Computed values

vdW-DF2 gives a neutral carbon vacancy (site 5 of 5) in SnSi4C5 (R3m) (supercell of 30 atoms) a theoretical widest gap near the Fermi level of 1.427 eV and a theoretical gap between filled and empty levels of 0.000 eV.

PET-OMAD-S (machine-learned potential) predicts that Ti2CSi (Imm2) has a shear modulus (Hill average) of 121.2 GPa, a Young's modulus (Hill average) of 298.9 GPa, a Poisson's ratio (Hill average) of 0.233, a longitudinal speed of sound in a polycrystal of 8.607 km/s, a transverse speed of sound in a polycrystal of 5.078 km/s and an elastic Debye temperature of 731.8 K.

PET-OMat-S (machine-learned potential) gives a neutral zinc vacancy in Cd2ZnS3 (Imm2) (vs. pure elements, 30 atoms/cell) a formation energy of 4.22 eV.

GGA-PBE predicts that zinc incorporated on the silicon sublattice (next to 4 Co) in Co2NiSi6 (C2/m) (1 of 24 replaced) has a density of states within about 0.4 eV of the Fermi level of 0.295 states/eV per atom.

GGA-PBE gives Ge5Si(010) (Imm2) (H-passivated thin film, t = 6.1 Å) an electron affinity of 3.51 eV.

PET-MAD-S 1.6 (machine-learned potential) predicts that TaCu (R-3m) has a volume of 15.2 Å³/atom.

r2SCAN meta-GGA gives KNa2AsO4 (I-42m) a lattice constant a of 5.728 Å, a lattice constant c of 7.247 Å, a density of 3.128 g/cm³, a mean distance to the nearest neighbour of 1.984 Å and a shortest distance between two atoms of 1.698 Å.

PBE+D3(BJ) gives Cd2ZnS2Se(100) (Imm2) (6.1 Å thick layer) an ionization potential of 5.80 eV.

optB88-vdW predicts that a sheet of rhombohedral CrCl3 (R-3) (1 layer) has an electron affinity of 5.00 eV.

GGA-PBEsol gives Pd2AsPBr2 (P2_1) (remark: doubtful: it includes the strain energy of another functional's geometry) a formation energy of -0.20 eV/atom.

PET-OMat-S+D3(BJ) (machine-learned potential) predicts that Cu3TaSeS3 (R3m) has a shear modulus (Hill average) of 26.74 GPa, a Young's modulus (Hill average) of 67.08 GPa, a highest zone-centre vibration of the computed cell of 404.8 cm⁻¹, an energy of mixing from Cu3TaS4 and Cu3TaSe4 in the P-43m structure of -3.447 meV/atom, a Poisson's ratio (Hill average) of 0.254 and a longitudinal speed of sound in a polycrystal of 3.792 km/s.

DFT-LDA gives fcc nickel(111) (9.9 Å thick layer) a theoretical band gap of 0.00 eV. Measurements on bulk Ni (Fm-3m) find a band gap of 0 eV (a metal, no gap).